Calculated properties

r2SCAN run on NaCaRh4As4 [P4/mmm] finished: K0 = 62 GPa